Task: estimate the hybrid DFT (HSE06) result for a tetragonal LaRhSb2(100) slab in P4/nmm (slab thickness = 13.1 Å).
Answer: vacuum work function 3.65 eV

Q: What does r²SCAN+D3(BJ)-ATM+SOC give for the (110) surface of ScAuZnAl in F-43m (11.4 Å film)?
A: The vacuum work function is 4.20 eV.

Task: estimate the DFT (PBEsol) result for the (110) surface of CrTiZrN3 in I4mm (4.3 Å film).
Answer: vacuum work function 2.68 eV

Q: What does MS-PBEl give for the (100) surface of SrLaSi4 in I-4m2 (8.7 Å film)?
A: The vacuum work function is 3.12 eV.

Q: What does DFT (r2SCAN) give for a film, in (11-20) orientation, of ScAuIn (approximately 9 Å thick, with Al on the outermost In sites)?
A: The vacuum work function is 4.33 eV.

Q: What does mBEEF give for a film, in (11-20) orientation, of LaY4Al2 (film thickness ~8 Å, plane indexed on the ordered lattice, In replacing the outermost Al atoms)?
A: The vacuum work function is 3.46 eV.

Q: What does DFT-LDA give for a hexagonal Mg3ZnAl3Ge2(10-10) slab in P-62m (slab thickness = 11.7 Å)?
A: The vacuum work function is 3.65 eV.

Task: estimate the DFT (PBEsol) result for the (100) surface of La2Rh2Au in P4/mbm (3.7 Å film).
Answer: vacuum work function 2.88 eV

Task: estimate the DFT-LDA result for an orthorhombic LaZn2In(001) slab in Pmma (slab thickness = 15.3 Å).
Answer: vacuum work function 3.73 eV

Q: What does hybrid DFT (HSE06) give for a tetragonal NiAuSn4(101) slab in P4/mmm (slab thickness = 14.9 Å)?
A: The vacuum work function is 4.26 eV.

Task: estimate the DFT (r2SCAN) result for a hexagonal BaAuGe(11-20) slab in P-6m2 (slab thickness = 11.1 Å).
Answer: vacuum work function 3.23 eV

Q: What does DFT (r2SCAN) give for a film, in (110) orientation, of LiNi2Si (approximately 10 Å thick, with Cu on the outermost Li sites)?
A: The vacuum work function is 5.01 eV.

Q: What does DFT (PBEsol) give for a film, in (110) orientation, of Ba2Pt3 (approximately 7 Å thick, with Ni on the outermost Pt sites)?
A: The vacuum work function is 2.84 eV.

Task: estimate the BEEF-vdW result for a trigonal Ni2Zn2Ge(10-10) slab in P-3m1 (slab thickness = 13.6 Å).
Answer: vacuum work function 4.57 eV

Q: What does hybrid DFT (HSE06) give for a rhombohedral AgZn2Ga(11-20) slab in R3m (slab thickness = 5.8 Å) (remark: doubtful)?
A: The vacuum work function is 4.21 eV.

Q: What does DFT (PBEsol) give for a (11-20) film of ScPdSi (about 11 Å thick (on the ordered crystal's own axes), with Au for the outermost Pd)?
A: The vacuum work function is 4.48 eV.

Q: What does r²SCAN+SOC give for a tetragonal niobium tetratelluride(100) slab in P4/mcc (slab thickness = 6.5 Å)?
A: The vacuum work function is 4.67 eV.

Q: What does r²SCAN+D3(BJ) give for a tetragonal Sc4AgCu(110) slab in P4/mmm (slab thickness = 6.9 Å)?
A: The vacuum work function is 3.29 eV.

Q: What does vdW-DF2 give for a tetragonal SrNi2Si2N(100) slab in I4/mmm (slab thickness = 7.6 Å)?
A: The vacuum work function is 3.85 eV.

When Au (Fm-3m) is measured, the work function is 5.31 eV (photoelectric).
Task: estimate the hybrid DFT (HSE06) result for the (0001) surface of Au in R-3m (4.8 Å film) (remark: doubtful).
Answer: vacuum work function 5.42 eV

Q: What does hybrid DFT (HSE06) give for a hexagonal GdAgSi(10-10) slab in P-62m (slab thickness = 12.1 Å) (remark: doubtful: the k-mesh, or the interpolation on it, may be too coarse)?
A: The vacuum work function is 2.74 eV.

Q: What does rVV10 give for an ultrathin sheet of rhombohedral Bi3S4 in R-3m (1 monolayer) (remark: doubtful)?
A: The vacuum work function is 5.00 eV.

Task: estimate the r²SCAN+D3(BJ) result for an ultrathin sheet of rhombohedral Zr3VS8 in R-3m (1 monolayer).
Answer: vacuum work function 6.33 eV

Task: estimate the HISS result for a tetragonal MnCo4Ge6(001) slab in I-42m (slab thickness = 8.5 Å) (remark: doubtful).
Answer: vacuum work function 5.43 eV